Calculated properties

## PtNi₆Ge (space group P6̄m2), neutral platinum-on-nickel antisite (PtNi) (site 1 of 2), 24-atom supercell
r2SCAN meta-GGA results
density of states N(E) averaged over approximately EF ± 0.4 eV: 1.092 states/eV per atom
spin polarization ratio near the Fermi energy: -47.78 %
highest spin magnetic moment among all atomic sites: 0.526 μB

## ScTiIrCo (space group F4̄3m), neutral iridium vacancy (VIr), 32-atom supercell
DFT-LDA results
density of states N(E) averaged over approximately EF ± 0.4 eV: 0.797 states/eV per atom
spin polarization ratio near the Fermi energy: 2.25 %
M_tot per cell: 1.669 μB
highest spin magnetic moment among all atomic sites: 0.619 μB

## NiTa₂Se₆, phosphorus replacing selenium (PSe) (site 2 of 3) in a sheet, on 1 of 18 sublattice sites
r2SCAN meta-GGA results
density of states N(E) averaged over approximately EF ± 0.4 eV: 0.227 states/eV per atom

## Pd₂SbTe₃ (space group P3̄), neutral palladium-on-antimony antisite (PdSb), 36-atom supercell
MS-B86bl results
density of states N(E) averaged over approximately EF ± 0.4 eV: 0.437 states/eV per atom

## VW2TaS8 (space group P3m1)
r²SCAN+D3(BJ) results
density of states N(E) averaged over approximately EF ± 0.4 eV: 0.222 states/eV per atom
spin polarization ratio near the Fermi energy: -24.23 %
highest spin magnetic moment among all atomic sites: 0.980 μB

## Ca₄MnCoTa₂O₁₂ (space group P1̄)
DFT-LDA results
density of states N(E) averaged over approximately EF ± 0.4 eV: 0.280 states/eV per atom
spin polarization ratio near the Fermi energy: -49.22 %
highest spin magnetic moment among all atomic sites: 2.749 μB

## TlCdSb (space group Pnma), neutral cadmium-on-thallium antisite (CdTl), 24-atom supercell
r2SCAN meta-GGA results
remark: doubtful: it relaxed to a cell whose proportions differ from the given one's by over 8%
density of states N(E) averaged over approximately EF ± 0.4 eV: 0.165 states/eV per atom

## Hf₆IrSb₂ (space group P31m)
optB88-vdW results
density of states N(E) averaged over approximately EF ± 0.4 eV: 0.650 states/eV per atom

## La₈Ir₃RhAu₃ (space group R3̄m), neutral lanthanum vacancy (VLa) (6-fold site), 30-atom supercell
DFT (PBEsol) results
density of states N(E) averaged over approximately EF ± 0.4 eV: 0.586 states/eV per atom

## NaCl-type plutonium monoselenide
vdW-DF2 results
density of states N(E) averaged over approximately EF ± 0.4 eV: 3.017 states/eV per atom
spin polarization ratio near the Fermi energy: 90.40 %
highest spin magnetic moment among all atomic sites: 5.408 μB

## B2 CoFe (space group Pm-3m), Si substituting for Co, 1 in 16
BEEF-vdW results
density of states N(E) averaged over approximately EF ± 0.4 eV: 0.897 states/eV per atom
spin polarization ratio near the Fermi energy: -64.74 %
M_tot per cell: 69.16 μB
highest spin magnetic moment among all atomic sites: 2.760 μB

## TiFeO₄ (space group I4̄m2), ruthenium replacing iron (RuFe), on 1 of 5 sublattice sites
r²SCAN+rVV10 results
remark: doubtful
density of states N(E) averaged over approximately EF ± 0.4 eV: 0.116 states/eV per atom
spin polarization ratio near the Fermi energy: 75.74 %
M_tot per cell: 14 μB
highest spin magnetic moment among all atomic sites: 3.466 μB

## La₂CoCuC (space group P4/mmm)
WC results
density of states N(E) averaged over approximately EF ± 0.4 eV: 0.632 states/eV per atom

## PtAl₄Si (space group P4/mmm), neutral platinum vacancy (VPt), 24-atom supercell
SCAN+rVV10 results
density of states N(E) averaged over approximately EF ± 0.4 eV: 0.344 states/eV per atom

## Hf₆Zr₂Ti₂Se₁₉Cl, two-dimensional crystal
DFT (PBEsol) results
density of states N(E) averaged over approximately EF ± 0.4 eV: 0.281 states/eV per atom

## MgTi4InC2 (space group P-6m2), neutral In-on-Mg antisite, 32-atom cell
TM results
density of states N(E) averaged over approximately EF ± 0.4 eV: 0.560 states/eV per atom

## Sr₂Pt₃AgGe₄ (space group C222), silicon replacing germanium (SiGe) (site 3 of 3), on 1 of 12 sublattice sites
HSE06 hybrid DFT results
density of states N(E) averaged over approximately EF ± 0.4 eV: 0.354 states/eV per atom

## Mo₂VSnS₈ (space group P3m1), antimony replacing molybdenum (Sb_{Mo}) (site 1 of 2), on 1 of 6 sublattice sites
r2SCAN meta-GGA results
density of states N(E) averaged over approximately EF ± 0.4 eV: 0.212 states/eV per atom
spin polarization ratio near the Fermi energy: 10.34 %
M_tot per cell: 3.073 μB
highest spin magnetic moment among all atomic sites: 1.118 μB

## ordered W₀.₅Mo₁.₅C (space group P2), neutral carbon vacancy (VC) (site 4 of 4), 24-atom supercell
HSEsol results
density of states N(E) averaged over approximately EF ± 0.4 eV: 0.438 states/eV per atom

## La₂Pd₂In (space group P4/mbm), neutral lanthanum-on-palladium antisite (LaPd), 30-atom supercell
HSE06 hybrid DFT results
density of states N(E) averaged over approximately EF ± 0.4 eV: 0.569 states/eV per atom

## Ca₂Al₃Si₄ (space group P2₁), lanthanum replacing calcium (LaCa) (site 1 of 2), on 1 of 8 sublattice sites
SCAN+rVV10 results
density of states N(E) averaged over approximately EF ± 0.4 eV: 0.360 states/eV per atom

## TiPd₄Au₃ (space group C2/m)
DFT (PBEsol) results
density of states N(E) averaged over approximately EF ± 0.4 eV: 0.531 states/eV per atom

## Ti₄C₂SbP (space group P6̄m2), tin replacing antimony (SnSb), on 1 of 4 sublattice sites
HSE06 hybrid DFT results
density of states N(E) averaged over approximately EF ± 0.4 eV: 0.343 states/eV per atom

## Ta₃Nb₂CrC₆ (space group P3m1), nickel replacing chromium (NiCr), on 1 of 4 sublattice sites
r²SCAN+rVV10 results
density of states N(E) averaged over approximately EF ± 0.4 eV: 0.310 states/eV per atom
spin polarization ratio near the Fermi energy: -3.42 %
highest spin magnetic moment among all atomic sites: 2.209 μB

## VSnS₂Se₂ (space group P3̄m1), chromium replacing vanadium (Cr_{V}), on 1 of 4 sublattice sites
DFT-LDA results
density of states N(E) averaged over approximately EF ± 0.4 eV: 0.413 states/eV per atom
spin polarization ratio near the Fermi energy: 36.57 %
M_tot per cell: 4.439 μB
highest spin magnetic moment among all atomic sites: 2.368 μB

## La₃Pd₂Si₂N₃ (space group I4/mmm), gallium replacing silicon (GaSi), on 1 of 10 sublattice sites
r²SCAN+SOC results
density of states N(E) averaged over approximately EF ± 0.4 eV: 0.320 states/eV per atom

## TiNbMoAl₅ (space group P4/mmm), neutral aluminum vacancy (VAl) (next to 6 Al, 2 Mo, 2 Nb and 2 Ti), 32-atom supercell
r2SCAN meta-GGA results
density of states N(E) averaged over approximately EF ± 0.4 eV: 0.506 states/eV per atom

## Cu5S4 (space group I-42m)
DFT (PBEsol) results
density of states N(E) averaged over approximately EF ± 0.4 eV: 0.630 states/eV per atom

## ordered ScSe₀.₅S₀.₅ (space group P6₃/mmc), neutral selenium vacancy (VSe), 32-atom supercell
HSE03 results
remark: doubtful: the average over energy may be far from the value at the Fermi level itself, and can even change the other way
density of states N(E) averaged over approximately EF ± 0.4 eV: 0.367 states/eV per atom

## TiNb4WC4 (space group P-1), neutral Nb vacancy (site 1 of 2), 30-atom cell
DFT (PBEsol) results
density of states N(E) averaged over approximately EF ± 0.4 eV: 0.423 states/eV per atom

## TiIr₂Co₃Al₂ (space group P4̄m2), neutral cobalt vacancy (VCo) (8-fold site), 32-atom supercell
DFT (PBEsol) results
density of states N(E) averaged over approximately EF ± 0.4 eV: 0.658 states/eV per atom
spin polarization ratio near the Fermi energy: -37.45 %
M_tot per cell: 10.33 μB
highest spin magnetic moment among all atomic sites: 1.619 μB

## Mo2GaC MAX phase (space group P63/mmc), Ta substituting for Mo, 1 in 16
r²SCAN+rVV10 results
density of states N(E) averaged over approximately EF ± 0.4 eV: 0.548 states/eV per atom